First-principles data

According to WC, Heusler Ni2SnV (Fm-3m) has a calculated band gap of 0.00 eV. At the PBEsol level, the point defect As_{C} (site 5 of 5) in C5Si (P3m1) (+0.75% biaxial strain in the (0001) plane (cubic {111}), 1 in 45 substituted) shows a substitution energy of 3.60 eV. At the LDA level, the (001) surface of AgAl3 (C2/m) (9.6 Å thick) (remark: doubtful: it includes the strain energy of another functional's geometry) shows a surface energy of 1.10 J/m2. According to RPBE, the point defect In_{Sn} in Ge2SiSn (R3m) (on 1 of 7 sublattice sites) (remark: doubtful: it includes the strain energy of another functional's geometry) has a substitution energy of 0.35 eV. At the rigid-ion Morse (force field) level, BaO6SrZr2 (Fm-3m) shows a shear modulus (Hill average) of 102.8 GPa, a Young's modulus (Hill average) of 259.2 GPa, an elastic constant C11 of 387.6 GPa, an elastic constant C12 of 77.61 GPa, an elastic constant C44 of 77.60 GPa and a highest zone-centre vibration of the computed cell of 954.4 cm⁻¹. At the PBE level, the (11-20) surface of WC-type NbN (P-6m2) (5.9 Å film) shows a surface energy of 2.81 J/m2. At the PBEsol level, the (11-20) surface of SSeZn2 (P3m1) (3.9 Å thick) shows an electron affinity of 3.19 eV. At the PBE level, the (11-20) surface of Al2C3Ga2 (R-3m) (6.7 Å thick) shows a surface energy of 1.48 J/m2. According to PBEsol, CdCs2O6SSe (R3m) has a mean electronic relative permittivity of 3.319, a long-wavelength refractive index (mean over directions) of 1.822 and a birefringence (extraordinary less ordinary index) of -0.137. According to PBE, Ag6KSe4Tl (Cm) has a volume of 24.8 Å³/atom. At the PBE level, a sheet of B2CTe shows a calculated band gap of 0.00 eV. According to r²SCAN, the point defect V_{Sn}^{0} (site 6 of 7) in SiSn7 (P3m1) (32 atoms per supercell) has a mean outward shift of the defect site's first shell of neighbours of -0.324 Å and a largest shift of a host atom of 0.499 Å. At the PBEsol level, Sc2AlN3 (P21/m) shows a mean distance from Al to its 6 nearest neighbours of 2.113 Å. At the PBE+D3(BJ) level, a sheet of In2SSe (Cm) (2-layer slab) (remark: doubtful) shows an ionization energy of 5.63 eV. At the PBE level, the point defect V_{S}^{0} (next to 1 Bi and 2 Sb) in a sheet of BiS3Sb3Te3 (20 atoms per supercell) shows a height between the outermost atoms of 7.140 Å, a mean outward shift of the defect site's first shell of neighbours of 0.010 Å and a largest shift of a host atom of 0.139 Å. According to LDA, a (010) film of TiAl2 (about 12 Å thick) has a work function of 4.45 eV.